Computed values

Compound; Space group; Theory; Remark; E_form [eV/atom]
hexagonal ordered Ba0.5Sr0.5Au2; P6/mmm, #191; rMS-RPBEl; doubtful: it includes the strain energy of another functional's geometry; -0.73
hexagonal LaNiZn4; P-6m2, #187; SCAN; doubtful: it includes the strain energy of another functional's geometry; -0.35
monoclinic Sb2SSe2; C2/m, #12; DFT (LDA); -; -0.26
ScSi2; Cmcm; PET-OMAD-S (machine-learned potential); -; -0.63
trigonal Ta2ZrMoP4; P3m1, #156; DFT-r2SCAN; -; -1.00
tetragonal Sr2HfS4; I4/mmm, #139; AM05; -; -1.78
Mg2NbN3; C2/c; rev-vdW-DF2; doubtful: it includes the strain energy of another functional's geometry; -1.16
orthorhombic Li4CuNI2; Immm, #71; DFT-r2SCAN; -; -0.90
Ga2GeS; I-42d; DFT-HSE06; -; -0.36
orthorhombic AuAlS2; Pccm, #49; DFT (LDA); doubtful: it relaxed to a cell whose proportions differ from the given one's by over 8%; -0.77
tetragonal PdAl2Se4; P-42m, #111; rev-vdW-DF2; doubtful: it includes the strain energy of another functional's geometry; -0.56
hexagonal Mo2GaC; P-6m2, #187; RPA@r2SCAN; -; -0.10